formula  symmetry  case  method  remark  overall reaction energy per atom removed [eV]
(100) facet of HfF4  -  reaction Hf* + 4 F* + PMe3(g) → Hf vacancy + HfF4(PMe3)(g) at a top Hf atom (originally bonded to 6 F), 1.52 nm² surface cell  rev-vdW-DF2//r2SCAN+rVV10  not checked against measurements  1.84
InF3(s)  R-3c  etch reaction InF3(s) + 2 C2H6(g) → InF(C2H5)2(g) + 2 HF(g)  HSE06-D3(BJ)//r2SCAN+rVV10  only r2SCAN+rVV10 has a lab check's verdict  4.55
a-Al2O3 with an areal fluorine density of 7.2×10¹⁴ cm⁻²  -  reaction Al* + 3 F* + 2 Zn(C2H5)2(g) → Al vacancy + AlF(C2H5)2(g) + 2 ZnF(C2H5)(g) at a top Al atom (originally bonded to 2 O and 2 F), 1.11 nm² surface cell  r2SCAN+rVV10  this method missed its lab check on which materials etch; one patch of a glass that a learned potential made; the surface is metastable, as it has a lower form  4.69
chlorinated m-HfO2(-111) with 9.2 Cl/nm²  -  reaction Hf* + 4 Cl* + 3 H(Me2amd)(g) → Hf vacancy + HfCl(Me2amd)3(g) + 3 HCl(g) (Me2amd = N,N'-dimethylacetamidinate) at a top Hf atom (originally bonded to 4 O and 3 Cl), 1.31 nm² surface cell  RPBE//r2SCAN+rVV10  r2SCAN+rVV10 missed its lab check on which materials etch; includes the strain of a crowded layer; may include a rearrangement of the surface  -0.81
(10-14) facet of NiCl2  -  reaction Ni* + 2 Cl* + CF3COOH(g) → Ni vacancy + NiCl(CF3COO)(g) + HCl(g) at a top Ni atom (originally bonded to 5 Cl), 1.44 nm² surface cell  HSE06-D3(BJ)//r2SCAN+rVV10  r2SCAN+rVV10 missed its lab check on which materials etch  3.59
(110) facet of MgF2  -  reaction Mg* + 2 F* + 2 SiH4(g) → Mg vacancy + MgH2(g) + 2 SiH3F(g) at a top Mg atom (originally bonded to 5 F), 1.58 nm² surface cell  ωB97M-V//r2SCAN+rVV10  r2SCAN+rVV10 missed its lab check on which materials etch  7.01
bulk GaF3  R-3c  etch reaction GaF3(s) + 3 CH4(g) → Ga(CH3)3(g) + 3 HF(g)  HSE06-D3(BJ)//r2SCAN+rVV10  only r2SCAN+rVV10 has a lab check's verdict  5.22
ZnO(s)  P63mc  etch reaction ZnO(s) + 2 HCl(g) + TMEDA(g) → ZnCl2(TMEDA)(g) + H2O(g) (TMEDA = tetramethylethylenediamine)  r2SCAN+rVV10  -  -1.85
MgCl2(s)  R-3m  etch reaction MgCl2(s) + N2H4(g) → MgCl2(N2H4)(g)  RPBE//r2SCAN+rVV10  only r2SCAN+rVV10 has a lab check's verdict  0.46
LaCl3(s)  P63/m  etch reaction LaCl3(s) + 2 PMe3(g) → LaCl3(PMe3)2(g)  r2SCAN+rVV10  -  1.25
(111) facet of SrF2  -  reaction Sr* + 2 F* + 2 Al(CH3)3(g) → Sr vacancy + Sr(CH3)2(g) + 2 AlF(CH3)2(g) at a top Sr atom (originally bonded to 7 F), 1.29 nm² surface cell  ωB97M-V//r2SCAN+rVV10  r2SCAN+rVV10 missed its lab check on which materials etch  8.15
ZrF4(s)  C2/c  etch reaction ZrF4(s) + 2 NH3(g) → ZrF4(NH3)2(g)  r2SCAN+rVV10  -  0.67
β-ZrF4 (-111) facet  -  reaction Zr* + 4 F* + 4 Sn(acac)2(g) → Zr vacancy + Zr(acac)4(g) + 4 SnF(acac)(g) at a top Zr atom (originally bonded to 6 F), 1.80 nm² surface cell  ωB97M-V//r2SCAN+rVV10  r2SCAN+rVV10 missed its lab check on which materials etch  1.89
AlF3(s)  R-3c  etch reaction AlF3(s) + 2 HNMe2(g) → AlF(NMe2)2(g) + 2 HF(g)  HSE06-D3(BJ)//r2SCAN+rVV10  only r2SCAN+rVV10 has a lab check's verdict  5.02
(110) facet of ZnF2  -  reaction Zn* + 2 F* + SiCl4(g) → Zn vacancy + ZnFCl(g) + SiFCl3(g) at a top Zn atom (originally bonded to 5 F), 1.65 nm² surface cell  HSE06-D3(BJ)//r2SCAN+rVV10  r2SCAN+rVV10 missed its lab check on which materials etch  2.42
In2O3(s)  Ia-3  etch reaction 1/2 In2O3(s) + 3 CH3OH(g) → In(OCH3)3(g) + 1.5 H2O(g)  r2SCAN+rVV10  -  2.87
(0001) facet of LaF3  -  reaction La* + 3 F* + Hacac(g) → La vacancy + LaF2(acac)(g) + HF(g) at a top La atom (originally bonded to 9 F), 1.33 nm² surface cell  RPBE//r2SCAN+rVV10  r2SCAN+rVV10 missed its lab check on which materials etch  2.81
bulk Ga2O3  C2/m  etch reaction 1/2 Ga2O3(s) + 3 HCl(g) + pyridine(g) → GaCl3(py)(g) + 1.5 H2O(g) (py = pyridine)  r2SCAN+rVV10  -  -1.53